Compound & Case & Theory & Remark & Result \\
\hline
pair of adjacent S vacancies in the same plane of a freestanding puckered SnS monolayer & - & HSE06 hybrid DFT & the same atoms are lower as another defect; such sites, shapes and spins missed their lab check & total spin magnetization for charge state +2 0.0 μB; total spin magnetization for charge state +1 1 μB; total spin magnetization for charge state 0 0.0 μB; total spin magnetization for charge state -1 1 μB; total spin magnetization for charge state -2 0.0 μB \\
extra O atom at an interstitial site near the amorphous Al$_2$O$_3$/amorphous InGaZnO$_4$ interface & 3.9 Å into the amorphous InGaZnO4 from interface 1, bonded to 1 Ga + 2 O at charge +2, bonded to 1 Ga + 2 In at charge -2 & HSE06 hybrid DFT & one site in one model & total spin magnetisation in charge state 0 0.00 μB; shortest bond distance from the O atom, to a neighboring O, charge state 0 1.456 Å; intrinsic atomic orbital charge, O atom, q = 0 -0.44 e \\
O vacancy near the interface of amorphous HfO$_2$ on monolayer MoS$_2$ & 5.2 Å into the amorphous HfO2 from interface 1, at a site bonded to 4 Hf & HSE06+D3(BJ) & one site in one model & total spin magnetisation in charge state +1 1 μB; closest Hf–Hf distance across the vacancy at charge +1 3.34 Å; largest local magnetic moment by Hirshfeld analysis, on Hf, charge state +1 0.24 μB \\
interstitial Al in a-SiOₓ with stoichiometry parameter x = 1.75 & charge +1, mean over cells & r2SCAN meta-GGA & the glass is a bond-switching model & total magnetisation at the diffusion saddle point 0 μB; minimum Al–neighbour separation at the saddle point of the migration path 1.99 Å; deformation energy of the glass at the diffusion transition state 1.56 eV \\
vacant O site near the interface of orthorhombic-phase Hf$_{0.5}$Zr$_{0.5}$O$_2$(100) on amorphous SiO$_2$ & 4.5 Å into the orthorhombic Hf0.5Zr0.5O2 from interface 1, at a site bonded to 2 Hf + 1 Zr & HSE06 hybrid DFT & one site in one model & total spin magnetisation in charge state +1 1 μB; shortest Zr–Hf separation across the vacancy, charge state +1 3.68 Å; largest local magnetic moment by Hirshfeld analysis, on Zr, charge state +1 0.30 μB \\
P_Si at a Si dangling-bond site backed by three Si atoms near the Si(001)/HfO$_2$ interface & 0.6 Å into the Si from interface 1, the upper (001) face of Si against HfO2 & HSE06 hybrid DFT & one site in one model & total spin magnetisation in charge state 0 0.00 μB; d(P–Si), shortest bond of the P atom, q = 0 2.289 Å; intrinsic atomic orbital charge, P atom, q = 0 -0.29 e \\
O vacancy near the interface of the (001) face of monoclinic HfO$_2$ on amorphous SiO$_2$ & 1.7 Å into the monoclinic HfO2 from interface 2, at a site bonded to 3 Hf & HSE06 hybrid DFT & one site in one model & total spin magnetisation in charge state -2 0.00 μB; closest Hf–Hf distance across the vacancy at charge -2 3.10 Å \\
H_i in the interfacial region of SiO$_2$ on Si(110) & 7.7 Å into the Si from interface 1, bonded to 2 Si at charge +1, bonded to 1 Si at charge -1 & HSE06 hybrid DFT & one site in one model & total spin magnetisation in charge state -1 0.00 μB; d(H–Si), shortest bond of the H atom, q = -1 1.7 Å; intrinsic atomic orbital charge, H atom, q = -1 -0.25 e \\
Zn_Mo defect in a free-standing 2H-MoTe$_2$ monolayer & - & HSE06 hybrid DFT & such sites, shapes and spins missed their lab check & total spin magnetization for charge state +1 5 μB; separation between the Zn atom and its closest neighbour, Te, for q = +1 2.75 Å; Bader charge of Zn for the defect in charge state +1 0.53 e; separation between the Zn atom and its closest neighbour, Te, for q = 0 2.73 Å; Bader charge of Zn for the defect in charge state 0 0.60 e; separation between the Zn atom and its closest neighbour, Te, for q = -1 2.67 Å \\
an O vacancy with added 2 F near the interface of HfO2/SiO2 on Si0.75Ge0.25(001) strained to Si & 0.1 Å into the amorphous SiO2 from interface 1, the upper (001) face of Si0.75Ge0.25 against SiO2 & HSE06 hybrid DFT & one site in one model & total spin magnetisation in charge state 0 0.00 μB \\
an adatom of Pt on free-standing monolayer 1T-HfS2 & - & HSE06 hybrid DFT & such sites, shapes and spins missed their lab check & total spin magnetization for charge state -1 1 μB; separation between the Pt atom and its closest neighbour, S, for q = -1 2.34 Å; height of the Pt atom above the outermost atomic plane (q = -1) 0.50 Å; Bader charge of Pt for the defect in charge state -1 -0.29 e; total spin magnetization for charge state -2 0.0 μB; separation between the Pt atom and its closest neighbour, S, for q = -2 2.35 Å \\
oxygen vacancy with 2 incorporated hydrogen atoms near the interface of amorphous HfO$_2$ on amorphous InGaZnO$_4$ & 5.7 Å into the amorphous HfO2 from interface 1 & HSE06 hybrid DFT & one site in one model & total spin magnetisation in charge state +2 0.00 μB \\
interstitial H near the interface of Al2O3 on As-terminated In0.5Ga0.5As(001) & 0.3 Å into the amorphous Al2O3 from interface 2, the lower As-terminated (001) face of In0.5Ga0.5As against Al2O3, bonded to 1 O at charge +1, bonded to 2 Al at charge -1 & HSE06 hybrid DFT & one site in one model; the H stays a proton, with its electrons on the stack's own atoms & total spin magnetisation in charge state 0 1 μB; d(H–O), shortest bond of the H atom, q = 0 0.966 Å; intrinsic atomic orbital charge, H atom, q = 0 0.40 e; largest local magnetic moment by Hirshfeld analysis, on In, charge state 0 0.22 μB \\
an O vacancy with added F near the interface of amorphous Al2O3 on amorphous In3GaZn2O8 & 2.6 Å into the amorphous In3GaZn2O8 from interface 1 & HSE06 hybrid DFT & one site in one model & total spin magnetisation in charge state +1 0.00 μB; d(F–In), shortest bond of the F atom, q = +1 2.112 Å; intrinsic atomic orbital charge, F atom, q = +1 -0.54 e \\
single O$_2$ molecule on pristine unsupported hexagonal BL SiO$_2$ & in its well within the opening & RPBE-D3(0) on r2SCAN+rVV10 geometries & - & net spin moment 2 μB \\
W on S's site in free-standing monolayer WS2 (2H) under 4% biaxial tension & - & HSE06 hybrid DFT & such sites, shapes and spins missed their lab check & total spin magnetization for charge state +1 1 μB; total spin magnetization for charge state 0 0.0 μB; total spin magnetization for charge state -1 1 μB \\
an O vacancy with added H near the interface of amorphous SiO2 on amorphous InGaZnO4 & 6.4 Å into the amorphous InGaZnO4 from interface 1 & HSE06 hybrid DFT & one site in one model; the passivant doesn't stay bonded at the defect & total spin magnetisation in charge state +3 0.00 μB; d(H–O), shortest bond of the H atom, q = +3 1.006 Å; intrinsic atomic orbital charge, H atom, q = +3 0.35 e \\
a Si vacancy near the interface of SiO2 on the polar faces of 4H-SiC (model 4) & 3.8 Å into the 4H-SiC from interface 2, the C face, (000-1), of 4H-SiC against SiO2, at a site bonded to 4 C & HSE06 hybrid DFT & one site in one model & total spin magnetisation in charge state -1 3 μB; closest C–C distance across the vacancy at charge -1 3.30 Å; largest local magnetic moment by Hirshfeld analysis, on C, charge state -1 0.50 μB \\
Sn on N's site in free-standing monolayer h-BN & - & HSE06 hybrid DFT & such sites, shapes and spins missed their lab check & total spin magnetization for charge state +1 0.0 μB; separation between the Sn atom and its closest neighbour, B, for q = +1 2.28 Å; Bader charge of Sn for the defect in charge state +1 0.63 e; total spin magnetization for charge state 0 1 μB; separation between the Sn atom and its closest neighbour, B, for q = 0 2.27 Å; Bader charge of Sn for the defect in charge state 0 0.27 e \\
interstitial vanadium inside the layer in free-standing monolayer 2H-MoS2 & - & HSE06 hybrid DFT & the same atoms are lower as another defect; such sites, shapes and spins missed their lab check & total spin magnetization for charge state +1 0.0 μB; separation between the V atom and its closest neighbour, Mo, for q = +1 2.26 Å; Bader charge of V for the defect in charge state +1 1.19 e; total spin magnetization for charge state 0 1 μB; separation between the V atom and its closest neighbour, Mo, for q = 0 2.03 Å; Bader charge of V for the defect in charge state 0 1.16 e \\
free-standing pentagonal PdSe$_2$ ML with Se on one Pd site & - & HSE06 hybrid DFT & such sites, shapes and spins missed their lab check & total spin magnetization for charge state +1 1 μB; total spin magnetization for charge state 0 0.0 μB; total spin magnetization for charge state -1 1 μB \\
substitutional W at the In site with added H near the interface between amorphous Al$_2$O$_3$ and bixbyite In$_2$O$_3$(001) & 6.6 Å into the bixbyite In2O3 from interface 1 & HSE06 hybrid DFT & one site in one model; the passivant doesn't stay bonded at the defect & total spin magnetisation in charge state +3 1 μB; largest local magnetic moment by Hirshfeld analysis, on W, charge state +3 0.75 μB \\
adatom of S on the S face on free-standing monolayer WSSe (Janus 2H) & - & HSE06 hybrid DFT & such sites, shapes and spins missed their lab check & total spin magnetization for charge state +1 1 μB; total spin magnetization for charge state 0 0.0 μB; total spin magnetization for charge state -1 1 μB \\
extra H atom at an interstitial site near the amorphous Al$_2$O$_3$/amorphous SiO$_2$ interface & 3.5 Å into the amorphous SiO2 from interface 2, bonded to 1 O at charge +1, bonded to 2 Al at charge -1 & HSE06 hybrid DFT & one site in one model; its depth differs with its charge & total spin magnetisation in charge state -1 0.00 μB; d(H–Al), shortest bond of the H atom, q = -1 1.675 Å; intrinsic atomic orbital charge, H atom, q = -1 -0.30 e \\